Relaxed structures from a DFT study of W on Hf's site near the interface of amorphous HfO2 on monolayer WSe2

They can include metastable forms and reference structures, such as a clean host or a free molecule. Learned potentials proposed many of the starting structures, and made any amorphous part.

A periodic cell (H16Hf99O208Se64W33, charge +2), relaxed in HSE06+D3(BJ):
420
Lattice="13.1978 11.4296 0 -13.1978 11.4296 0 0 0 20.1295" pbc="T T T"
Se -4.57 6.406 1.535
Se 6.957 14.945 1.543
Se -2.889 3.516 1.556
Se 0.375 3.523 1.596
Se 3.636 3.507 1.634
Se -1.256 6.386 1.575
Se 2.011 6.397 1.627
Se 5.279 6.391 1.589
Se -9.579 9.273 1.606
Se -6.218 9.269 1.563
Se -2.901 9.26 1.58
Se 0.377 9.251 1.611
Se 3.639 9.282 1.638
Se 6.986 9.264 1.594
Se 10.289 9.252 1.585
Se -11.207 12.103 1.623
Se -7.904 12.129 1.592
Se -4.553 12.111 1.563
Se -1.258 12.106 1.612
Se 2.003 12.087 1.64
Se 5.298 12.116 1.621
Se 8.64 12.092 1.558
Se 11.933 12.099 1.594
Se -2.897 14.947 1.579
Se 0.366 14.947 1.605
Se 3.63 14.921 1.62
Se -6.237 14.954 1.566
Se -4.569 17.834 1.57
Se -1.263 17.806 1.59
Se 1.995 17.815 1.61
Se 5.263 17.806 1.567
Se 0.365 20.672 1.601
W -1.28 2.574 3.245
W -6.228 5.438 3.17
W -2.923 5.432 3.194
W -7.895 8.312 3.189
W -4.571 8.305 3.198
W -1.278 8.283 3.241
W 5.312 8.309 3.232
W 8.631 8.309 3.229
W -6.22 11.171 3.208
W -2.925 11.156 3.241
W 6.99 11.172 3.232
W 10.276 11.155 3.239
W -4.568 14.012 3.216
W 5.321 14.029 3.245
W 8.635 14.01 3.188
W 3.64 16.846 3.237
W -6.235 16.869 3.2
W -2.919 16.857 3.221
W -1.28 19.711 3.245
W 1.995 2.568 3.285
W 0.351 5.425 3.251
W 3.657 5.43 3.254
W 2.015 8.304 3.279
W -12.838 11.139 3.272
W 0.361 11.14 3.29
W -9.541 11.155 3.256
W 3.662 11.16 3.297
W -7.879 14.019 3.25
W -1.282 14.004 3.264
W 1.997 13.991 3.283
W 0.352 16.855 3.257
W 2.009 19.724 3.26
Se -4.586 6.386 4.824
Se -6.232 9.252 4.843
Se 7.015 14.987 4.831
Se -4.581 17.811 4.848
Se 5.324 17.827 4.809
Se -2.946 3.544 4.863
Se 0.338 3.536 4.917
Se 3.66 3.531 4.913
Se -1.309 6.377 4.891
Se 1.994 6.38 4.894
Se 5.332 6.391 4.865
Se -9.514 9.239 4.895
Se -2.94 9.24 4.883
Se 0.35 9.227 4.929
Se 3.684 9.241 4.928
Se 10.273 9.25 4.896
Se 6.975 9.261 4.876
Se -11.184 12.083 4.928
Se -7.862 12.103 4.882
Se -4.583 12.112 4.88
Se -1.299 12.102 4.923
Se 2.007 12.095 4.949
Se 5.361 12.139 4.915
Se 8.634 12.132 4.878
Se 11.907 12.107 4.91
Se -6.202 14.979 4.858
Se -2.944 14.969 4.888
Se 0.348 14.966 4.924
Se 3.654 14.957 4.903
Se -1.297 17.81 4.906
Se 1.999 17.81 4.892
Se 0.359 20.658 4.916
H 2.929 6.165 6.949
H -7.351 6.693 7.039
H 8.447 7.399 7.076
H 2.898 17.218 7.061
O 5.468 14.891 7.246
H -4.74 7.144 7.295
O -7.737 14.411 7.356
H -5.92 17.15 7.38
H 0.336 0.349 7.512
H 0.376 11.771 7.547
O 3.586 6.274 7.657
O 0.143 10.851 7.741
O 0.962 13.521 7.747
O 3.548 17.552 7.689
O 0.121 22.29 7.714
O 0.943 2.122 7.759
O -2.198 2.514 7.826
O -2.238 13.939 7.828
O -7.05 6.343 7.886
O 8.346 7.923 7.878
O 6.604 5.927 8.032
O -4.832 7.81 7.985
Hf 5.991 13.188 8.069
O -10.382 9.376 8.193
O 2.768 9.451 8.253
O 4.028 12.445 8.27
Hf 4.848 4.724 8.378
O -9.103 12.446 8.433
O 7.993 12.789 8.442
O -0.079 5.085 8.514
O -5.522 12.936 8.495
O -0.127 16.485 8.456
O 1.022 19.102 8.541
Hf -0.518 3.216 8.607
W -7.329 13.159 8.621
Hf -0.489 14.605 8.563
O 1.107 7.642 8.657
O -7.153 11.097 8.658
Hf 5.012 16.159 8.701
O -1.273 8.646 8.9
O 6.036 11.209 8.942
O -1.291 20.049 8.873
O -2.592 6.429 8.958
O -2.551 17.8 9.022
O 3.167 3.873 9.091
Hf 0.681 9.652 9.133
Hf -10.866 13.338 9.096
Hf 2.396 13.368 9.081
O 3.189 15.25 9.102
Hf 2.956 18.924 9.111
Hf 0.615 21.069 9.108
Hf 3.077 7.634 9.161
O 5.027 8.667 9.195
Hf -3.22 19.659 9.24
Hf -3.237 8.299 9.306
Hf -9.107 10.412 9.275
Hf 4.073 10.599 9.283
Hf 9.92 13.443 9.336
Hf 6.753 7.596 9.385
O -8.199 8.521 9.362
Hf -3.166 13.482 9.424
Hf -0.579 6.74 9.483
Hf -6.366 7.494 9.49
Hf -0.496 18.116 9.54
O -7.301 14.898 9.616
O -4.438 15.142 9.64
O 8.772 15.162 9.595
O 9.867 11.209 9.72
O -3.434 11.311 9.692
O 5.846 14.366 9.677
O 8.086 9.196 9.837
O -11.076 11.433 9.779
O 5.042 6.155 9.899
O -5.115 9.242 9.884
Hf 7.817 11.237 9.874
O 2.105 11.455 9.861
Hf -5.511 11.239 9.967
O 0.841 2.882 10.223
O -1.351 12.731 10.167
O 0.857 14.413 10.189
O 6.488 16.95 10.178
O 4.062 17.445 10.219
O -1.5 1.342 10.325
O -1.879 3.673 10.298
O -1.905 15.031 10.303
O -7.236 12.758 10.508
Hf -3.309 5.195 10.559
Hf -3.307 16.588 10.626
O 1.649 17.697 10.588
O -4.554 18.349 10.573
O 2.233 20.499 10.602
O 2.39 6.267 10.684
O -4.408 7.069 10.696
O 2.284 9.076 10.677
O -0.153 22.019 10.901
O -0.167 10.5 10.959
Hf -5.863 14.565 11.047
Hf 7.307 14.745 11.027
Hf 2.422 15.813 10.993
Hf 2.404 4.229 11.089
O 0.059 7.827 11.149
O 8.391 12.879 11.083
O 3.214 13.634 11.112
O -9.958 13.657 11.105
O -2.699 9.021 11.207
O -4.745 12.817 11.199
O -0.099 19.442 11.174
O -2.761 20.356 11.153
O -1.687 6.132 11.32
O -8.885 10.709 11.32
O 4.362 10.812 11.323
Hf -2.05 11.144 11.288
Hf 11.141 11.068 11.361
O -1.648 17.472 11.364
O 6.415 7.875 11.491
O -6.808 7.855 11.599
O 7.098 10.503 11.692
Hf -0.6 2.599 11.8
O -6.099 10.49 11.757
Hf -11.475 11.004 11.801
Hf -0.49 14.094 11.78
Hf 1.666 10.947 11.875
Hf 5.231 17.501 11.902
Hf 5.192 6.162 11.979
Hf 8.454 8.685 12.021
O -4.345 4.376 12.093
Hf -4.731 8.764 12.114
O -4.22 15.543 12.147
O -6.602 16.187 12.116
Hf 1.706 19.181 12.102
Hf 1.808 7.706 12.165
O 0.864 4.305 12.316
O 3.903 4.65 12.345
Hf -8.636 12.76 12.339
O 6.29 13.329 12.273
O 3.925 7.868 12.427
Hf 4.379 12.741 12.409
O 0.941 15.66 12.38
O 3.785 16.124 12.41
O 6.354 15.881 12.507
O 3.804 19.237 12.452
O 0.789 1.26 12.619
Hf -7.924 9.363 12.611
Hf 5.351 9.43 12.602
O -1.955 12.738 12.576
Hf -1.45 7.637 12.667
O 0.749 12.659 12.66
Hf -1.501 19.035 12.663
O 11.273 12.635 12.78
O -6.734 13.667 12.793
O -3.794 10.638 12.939
O 9.39 10.626 12.882
Hf 7.655 11.959 13.118
O 1.366 20.961 13.14
O 1.432 9.428 13.201
O -10.169 11.688 13.217
Hf -5.487 11.958 13.236
O -1.414 3.692 13.31
O 2.949 11.603 13.322
O -1.32 15.136 13.324
O -3.484 19.264 13.364
O -3.416 8.061 13.528
O 0.448 7.036 13.555
O -7.57 11.334 13.586
O 5.624 11.314 13.626
O 0.468 18.522 13.578
O -1.332 20.907 13.637
O -6.05 8.936 13.736
O 7.189 8.874 13.664
O -1.183 9.424 13.769
O 8.563 13.701 13.758
O -9.475 13.937 13.927
Hf -5.356 15.521 13.867
Hf 7.852 15.671 13.924
O -4.501 13.573 13.993
O 3.693 13.901 13.995
Hf 0.016 5.042 14.109
O -5.214 6.235 14.13
O -1.768 6.187 14.121
O 5.25 6.288 14.072
O -5.242 17.527 14.133
O 5.221 17.74 14.068
Hf -2.542 13.814 14.224
Hf 0.112 16.469 14.158
O -1.695 17.588 14.164
Hf -2.669 2.419 14.266
Hf -11.268 12.976 14.41
Hf 4.271 15.781 14.45
Hf 4.22 4.367 14.492
O 2.696 5.704 14.515
Hf 1.878 12.948 14.484
O -8.422 9.029 14.619
O 4.877 9.001 14.615
O 2.661 17.011 14.604
O 0.736 3.134 14.777
Hf -2.863 9.956 14.804
Hf 10.223 10.097 14.809
O 0.704 14.538 14.869
O -7.005 15.352 15.025
Hf 0.338 20.867 14.999
O -3.578 4.262 15.129
Hf -6.582 7.542 15.103
Hf 6.693 7.503 15.085
O 7.73 11.332 15.09
O -2.474 11.958 15.066
O 6.241 15.3 15.061
O -3.606 15.656 15.101
Hf -3.439 17.856 15.105
Hf -3.445 6.482 15.19
Hf 0.408 9.319 15.174
O -5.519 11.389 15.174
Hf 3.467 18.719 15.25
Hf 3.567 7.343 15.292
O 10.178 12.132 15.327
O -11.908 11.252 15.383
O 1.22 11.242 15.458
Hf 5.657 10.732 15.573
Hf -7.586 10.759 15.556
O 2.259 8.722 15.826
O -3.027 19.782 15.843
O 2.002 19.998 15.755
O 11.97 10.402 15.929
O -2.978 8.288 16.014
O -1.683 2.599 16.101
O -0.063 5.139 16.102
O -1.693 14.049 16.11
O -1.204 10.107 16.244
O -0.009 16.607 16.183
O 2.295 2.098 16.45
O -8.043 7.115 16.405
O 5.26 7.114 16.422
O -5.184 18.296 16.435
O 4.193 4.009 16.534
O -5.259 6.91 16.458
O 2.313 13.489 16.489
O 4.236 15.409 16.542
O 0.04 7.81 16.645
O -6.605 9.38 16.638
O 6.706 9.36 16.601
O 6.116 12.562 16.64
O -7.147 12.579 16.673
O -9.188 11.104 16.799
O 4.058 11.081 16.819
Hf 0.25 3.21 16.86
O -3.615 10.665 16.915
Hf 8.333 12.207 16.922
O -5.106 14.309 16.909
O 8.149 14.283 16.858
Hf 0.24 14.642 16.935
O -0.38 19.474 16.856
Hf -1.759 11.986 17.044
Hf -4.968 12.217 17.03
Hf -7.024 14.849 17.042
O -2.959 17.231 17.039
O -3.065 5.821 17.132
O 3.023 6.583 17.077
O 9.666 10.583 17.099
Hf 11.409 12.004 17.15
Hf 6.21 14.8 17.054
O 2.916 18.024 17.068
Hf -3.122 15.141 17.231
Hf -3.082 3.731 17.302
Hf -11.253 11.592 17.372
Hf 1.96 11.557 17.418
O 0.098 1.188 17.571
O 0.09 12.598 17.59
Hf -2.366 20.289 17.738
Hf -0.735 6.181 17.83
Hf 1.633 19.437 17.823
Hf 1.774 8.002 17.862
Hf -2.62 9.003 17.886
O -3.248 13.07 17.885
Hf -0.85 17.518 17.916
O 9.98 13.108 18.004
O -6.722 16.57 18.018
O 6.445 16.569 18.003
Hf 3.191 3.138 18.098
O -1.273 4.143 18.13
Hf 3.223 14.517 18.096
Hf 4.791 6.468 18.244
O -1.31 15.505 18.174
Hf 4.681 17.885 18.216
O 1.403 3.787 18.339
Hf -5.088 6.4 18.321
O 1.407 9.931 18.305
Hf -4.987 17.879 18.317
O 1.382 21.393 18.268
Hf 5.111 11.922 18.428
Hf -8.153 11.963 18.435
O 1.428 15.155 18.403
O 7.356 11.466 18.527
O 8.887 8.386 18.577
Hf -6.276 9.396 18.613
Hf 7.105 9.427 18.556
O 11.773 10.496 18.646
O -5.915 11.446 18.597
O -7.986 14.035 18.637
O 5.246 13.997 18.645
O -4.426 8.408 18.664
O -1.808 7.533 18.798
O -1.716 10.666 18.782
O 3.143 12.537 18.795
O -10.105 12.581 18.773
H -0.48 21.799 18.842
O -4.229 4.561 18.947
O 0.836 6.622 18.89
O -6.805 7.454 18.929
O 6.509 7.479 18.926
O -4.166 16.021 18.921
O 0.768 18.055 18.88
O -1.985 18.792 18.914
O 3.551 19.487 18.929
O 3.686 8.068 18.966
H -0.827 10.538 19.134
O 3.612 16.379 19.148
O 3.64 4.977 19.153
H -9.183 8.89 19.178
H 4.187 8.899 19.182
O -8.041 10.118 19.189
O 5.295 10.092 19.182
H 2.734 5.318 19.264
H 2.691 16.672 19.266
H 8.469 15.407 19.525
H -4.693 15.453 19.49

A periodic cell (H16Hf99O208Se64W33, charge +1, net moment 1 μB), relaxed in HSE06+D3(BJ):
420
Lattice="13.1978 11.4296 0 -13.1978 11.4296 0 0 0 20.1295" pbc="T T T"
Se -4.566 6.413 1.538
Se 6.962 14.953 1.546
Se -2.886 3.524 1.557
Se 0.378 3.53 1.592
Se 3.641 3.514 1.627
Se -1.252 6.394 1.574
Se 2.015 6.406 1.622
Se 5.284 6.4 1.584
Se -9.573 9.279 1.608
Se -6.212 9.276 1.566
Se -2.897 9.268 1.582
Se 0.381 9.259 1.611
Se 3.644 9.29 1.637
Se 6.991 9.271 1.593
Se 10.295 9.259 1.584
Se -11.201 12.107 1.619
Se -7.897 12.135 1.591
Se -4.548 12.117 1.562
Se -1.253 12.114 1.613
Se 2.008 12.095 1.642
Se 5.304 12.124 1.623
Se 8.645 12.1 1.56
Se 11.938 12.106 1.593
Se 3.637 14.929 1.623
Se -6.231 14.961 1.561
Se -2.89 14.954 1.577
Se 0.373 14.954 1.606
Se -4.562 17.843 1.567
Se -1.256 17.814 1.59
Se 2.003 17.822 1.611
Se 5.269 17.813 1.571
Se 0.372 20.678 1.601
W -1.274 2.582 3.244
W -6.223 5.445 3.175
W -2.918 5.44 3.196
W 0.357 5.433 3.248
W 3.661 5.437 3.248
W -7.889 8.319 3.193
W -4.566 8.312 3.202
W -1.273 8.291 3.242
W 5.317 8.316 3.229
W 8.637 8.316 3.228
W -6.215 11.179 3.209
W -2.92 11.165 3.242
W 6.996 11.178 3.233
W 10.282 11.162 3.239
W -7.874 14.026 3.245
W -4.562 14.02 3.213
W 5.326 14.036 3.249
W 8.64 14.017 3.191
W -6.23 16.877 3.196
W -2.913 16.865 3.219
W 3.645 16.854 3.241
W -1.274 19.718 3.245
W 1.999 2.574 3.278
W 2.02 8.311 3.277
W -12.833 11.147 3.271
W 0.367 11.148 3.291
W -9.535 11.163 3.255
W 3.667 11.167 3.297
W -1.277 14.012 3.264
W 2.002 13.998 3.285
W 0.359 16.862 3.258
W 2.015 19.731 3.261
Se -4.58 6.394 4.828
Se -6.227 9.261 4.846
Se 7.021 14.994 4.835
Se -4.577 17.817 4.845
Se 5.329 17.835 4.814
Se 0.346 3.543 4.914
Se 3.663 3.537 4.904
Se -2.939 3.551 4.865
Se -1.302 6.384 4.891
Se 2 6.385 4.891
Se 5.336 6.398 4.861
Se -9.509 9.248 4.897
Se -2.934 9.248 4.885
Se 0.356 9.234 4.929
Se 3.689 9.246 4.927
Se 6.98 9.265 4.875
Se 10.278 9.257 4.896
Se -11.179 12.093 4.927
Se -7.857 12.114 4.881
Se -4.579 12.123 4.881
Se -1.294 12.11 4.924
Se 5.366 12.144 4.916
Se 8.64 12.137 4.879
Se 11.914 12.114 4.91
Se -6.197 14.987 4.853
Se -2.94 14.977 4.887
Se 0.354 14.974 4.926
Se 3.659 14.964 4.906
Se -1.292 17.817 4.906
Se 2.004 17.818 4.895
Se 0.364 20.667 4.917
Se 2.013 12.101 4.951
H 2.924 6.144 6.972
H -7.355 6.696 7.05
H 8.458 7.376 7.088
H 2.874 17.194 7.109
H -4.731 7.133 7.311
O -7.749 14.416 7.311
O 5.467 14.897 7.252
H -5.921 17.146 7.403
H 0.342 0.344 7.534
H 0.378 11.767 7.561
O 3.592 6.269 7.665
O 0.152 10.842 7.736
O 3.551 17.557 7.689
O 0.118 22.282 7.721
O 0.943 2.118 7.769
O -2.199 2.511 7.833
O 0.942 13.515 7.76
O -2.259 13.956 7.817
O -7.047 6.342 7.893
O 8.358 7.909 7.885
O 6.583 5.949 8.023
O -4.83 7.811 7.988
Hf 5.986 13.194 8.078
O -10.378 9.384 8.199
O 2.771 9.444 8.255
O 4.021 12.449 8.267
Hf 4.863 4.688 8.4
O -9.165 12.409 8.414
O 7.988 12.796 8.445
O -0.094 5.082 8.513
O -0.124 16.472 8.467
O 1.028 19.101 8.55
Hf -0.514 3.208 8.618
O -7.124 11.13 8.615
W -7.342 13.144 8.552
Hf -0.516 14.595 8.588
O 1.11 7.636 8.662
Hf 5.01 16.166 8.71
O -5.368 13.001 8.755
O -1.272 8.646 8.9
O 6.032 11.214 8.943
O -1.289 20.041 8.879
O -2.597 6.437 8.965
O -2.541 17.792 9.05
O 3.149 3.883 9.1
Hf 0.681 9.643 9.136
Hf -10.85 13.333 9.102
Hf 2.387 13.372 9.082
O 3.182 15.257 9.106
Hf 2.965 18.941 9.116
Hf 0.612 21.066 9.123
Hf 3.089 7.621 9.164
O 5.032 8.678 9.189
Hf -3.242 8.314 9.318
O -8.184 8.537 9.344
Hf -9.098 10.44 9.259
Hf 4.067 10.602 9.282
Hf 9.921 13.452 9.349
Hf -3.216 19.644 9.253
Hf 6.745 7.601 9.383
Hf -3.235 13.484 9.382
Hf -0.582 6.74 9.485
Hf -6.367 7.507 9.494
O -7.264 14.94 9.604
O 8.766 15.17 9.598
Hf -0.49 18.105 9.551
O 9.865 11.223 9.725
O -3.431 11.289 9.708
O 5.835 14.367 9.685
O -4.413 15.2 9.67
O 8.089 9.199 9.832
O -11.098 11.426 9.797
O 5.026 6.184 9.903
O -5.124 9.243 9.887
Hf 7.817 11.239 9.873
O 2.106 11.459 9.863
Hf -5.509 11.272 9.984
O 0.833 2.89 10.235
O -1.377 12.743 10.154
O 0.857 14.404 10.202
O 6.489 16.942 10.185
O 4.072 17.467 10.218
O -1.494 1.345 10.328
O -1.894 3.67 10.307
O -1.899 15.042 10.311
O -7.219 12.737 10.534
Hf -3.313 5.203 10.562
O 1.652 17.691 10.598
O -4.535 18.361 10.6
O 2.234 20.489 10.609
O 2.374 6.267 10.686
O -4.409 7.073 10.704
O 2.282 9.082 10.679
Hf -3.301 16.583 10.682
O -0.161 22.015 10.913
O -0.175 10.509 10.953
Hf -5.865 14.496 10.997
Hf 7.3 14.755 11.029
Hf 2.41 15.806 11.001
Hf 2.404 4.229 11.089
O 0.055 7.834 11.149
O 8.384 12.885 11.085
O 3.216 13.635 11.112
O -9.966 13.658 11.108
O -2.696 9.02 11.217
O -0.092 19.448 11.178
O -2.756 20.366 11.16
O -1.684 6.128 11.324
O -8.876 10.7 11.311
O 4.372 10.812 11.32
Hf -2.062 11.166 11.279
O -4.71 12.779 11.321
Hf 11.14 11.073 11.365
O -1.616 17.472 11.383
O 6.42 7.877 11.489
O -6.814 7.852 11.599
O 7.103 10.504 11.691
Hf -0.596 2.605 11.806
O -6.098 10.47 11.78
Hf -11.476 11.005 11.806
Hf -0.513 14.102 11.778
Hf 1.649 10.952 11.874
Hf 5.231 17.505 11.904
Hf 5.222 6.14 11.969
Hf 8.457 8.685 12.02
O -4.349 4.378 12.098
Hf -4.732 8.771 12.117
O -6.566 16.174 12.072
Hf 1.71 19.177 12.107
Hf 1.811 7.71 12.161
O -4.171 15.496 12.189
O 0.865 4.305 12.324
O 3.916 4.65 12.339
Hf -8.611 12.755 12.301
O 6.288 13.335 12.281
O 3.928 7.864 12.418
Hf 4.378 12.736 12.406
O 0.935 15.661 12.387
O 3.782 16.127 12.409
O 6.349 15.882 12.519
O 3.804 19.234 12.463
O 0.787 1.259 12.629
Hf -7.918 9.368 12.61
Hf 5.349 9.423 12.595
O -1.956 12.746 12.584
Hf -1.45 7.64 12.667
O 0.742 12.663 12.664
Hf -1.495 19.041 12.668
O 11.272 12.639 12.783
O -6.727 13.69 12.808
O 9.392 10.631 12.889
O -3.793 10.625 12.961
Hf 7.653 11.96 13.116
O 1.368 20.958 13.147
O 1.426 9.432 13.201
O -10.16 11.69 13.202
Hf -5.486 11.964 13.235
O -1.408 3.693 13.322
O 2.945 11.604 13.317
O -1.325 15.142 13.334
O -3.482 19.265 13.367
O -3.414 8.051 13.533
O 0.453 7.039 13.554
O -7.569 11.34 13.588
O 5.625 11.31 13.624
O 0.468 18.524 13.585
O -1.33 20.913 13.643
O -6.05 8.92 13.746
O 7.188 8.872 13.663
O -1.184 9.418 13.78
O 8.566 13.699 13.764
Hf -5.371 15.499 13.836
O -9.47 13.938 13.921
Hf 7.854 15.668 13.928
O 3.692 13.9 13.992
Hf 0.028 5.046 14.112
O -5.21 6.229 14.137
O -1.759 6.187 14.127
O 5.249 6.283 14.062
O -4.524 13.561 14.077
O -5.25 17.518 14.118
O 5.224 17.739 14.072
Hf -2.559 13.819 14.223
Hf 0.103 16.47 14.159
O -1.697 17.593 14.172
Hf -2.666 2.417 14.269
Hf -11.253 12.977 14.402
Hf 4.277 15.779 14.445
Hf 4.216 4.361 14.488
O 2.69 5.701 14.511
Hf 1.874 12.95 14.477
O -8.422 9.03 14.623
O 4.874 8.998 14.611
O 2.671 17.01 14.609
O 0.751 3.136 14.781
Hf -2.868 9.957 14.806
Hf 10.224 10.095 14.809
O 0.707 14.544 14.874
O -7.013 15.362 15.03
Hf 0.344 20.87 14.997
O -3.576 4.259 15.136
Hf -6.579 7.534 15.109
Hf 6.69 7.49 15.069
O 7.729 11.332 15.091
O -2.465 11.958 15.066
O 6.245 15.298 15.068
O -3.614 15.662 15.112
Hf -3.45 17.848 15.099
Hf -3.438 6.484 15.188
Hf 0.405 9.318 15.173
O -5.519 11.36 15.185
Hf 3.471 18.719 15.249
Hf 3.564 7.34 15.283
O 10.179 12.131 15.333
O -11.899 11.251 15.382
O 1.218 11.243 15.456
Hf 5.658 10.729 15.568
Hf -7.577 10.754 15.551
O 2.258 8.719 15.823
O -3.03 19.781 15.844
O 2.002 19.994 15.759
O 11.971 10.399 15.935
O -2.986 8.289 16.019
O -1.676 2.596 16.103
O -0.055 5.136 16.109
O -1.695 14.054 16.105
O -0.01 16.611 16.186
O -1.203 10.104 16.254
O -8.043 7.107 16.409
O 5.258 7.111 16.413
O -5.19 18.295 16.425
O 2.3 2.094 16.453
O 4.185 4.013 16.537
O -5.255 6.894 16.465
O 2.316 13.486 16.486
O 4.238 15.408 16.543
O 0.038 7.806 16.643
O -6.608 9.363 16.64
O 6.703 9.36 16.601
O 6.116 12.562 16.639
O -7.147 12.587 16.663
O -9.181 11.101 16.799
O 4.059 11.078 16.816
Hf 0.258 3.206 16.858
O -3.611 10.67 16.922
Hf 8.335 12.208 16.922
O -5.111 14.317 16.934
O 8.15 14.284 16.868
Hf 0.236 14.645 16.934
O -0.381 19.471 16.863
Hf -1.759 11.988 17.042
Hf -4.968 12.224 17.016
Hf -7.027 14.85 17.035
O -2.968 17.24 17.046
O -3.04 5.822 17.129
O 3.021 6.582 17.072
O 9.666 10.583 17.105
Hf 6.21 14.799 17.058
O 2.916 18.024 17.072
Hf 11.412 12.003 17.152
Hf -3.128 15.144 17.226
Hf -3.075 3.732 17.3
Hf -11.247 11.589 17.369
Hf 1.957 11.556 17.412
O 0.102 1.182 17.571
O 0.091 12.6 17.59
Hf -2.365 20.288 17.735
Hf -0.741 6.178 17.828
Hf 1.631 19.434 17.823
Hf 1.77 7.998 17.857
Hf -2.614 9.008 17.886
O -3.246 13.074 17.879
Hf -0.854 17.52 17.918
O 9.983 13.109 18.006
O -6.724 16.571 18.018
O 6.442 16.566 18.016
Hf 3.193 3.135 18.099
O -1.27 4.138 18.134
Hf 3.221 14.513 18.09
Hf 4.79 6.467 18.235
O -1.313 15.508 18.172
Hf 4.679 17.883 18.219
O 1.404 3.777 18.346
Hf -5.091 6.402 18.328
O 1.407 9.929 18.301
Hf -4.988 17.877 18.306
O 1.384 21.391 18.268
Hf 5.11 11.919 18.423
Hf -8.148 11.963 18.428
O 1.427 15.152 18.402
O 7.357 11.466 18.527
O 8.886 8.382 18.574
Hf -6.273 9.397 18.608
Hf 7.106 9.426 18.551
O -5.914 11.447 18.583
O -7.986 14.033 18.636
O 5.243 13.993 18.647
O -4.425 8.408 18.667
O 11.774 10.495 18.65
O -1.803 7.54 18.802
O -1.712 10.67 18.787
O 3.142 12.532 18.792
O -10.101 12.575 18.774
H -0.477 21.796 18.839
O -4.222 4.567 18.947
O 0.835 6.618 18.887
O -6.805 7.454 18.934
O 6.507 7.48 18.92
O -4.166 16.026 18.925
O 0.768 18.051 18.883
O -1.981 18.798 18.921
O 3.551 19.486 18.934
O 3.685 8.066 18.963
H -0.819 10.539 19.127
O 3.609 16.375 19.149
O 3.637 4.98 19.151
H -9.182 8.89 19.18
H 4.186 8.897 19.179
O -8.035 10.12 19.193
O 5.296 10.092 19.184
H 2.73 5.319 19.253
H 2.686 16.666 19.258
H 8.473 15.409 19.518
H -4.709 15.454 19.476
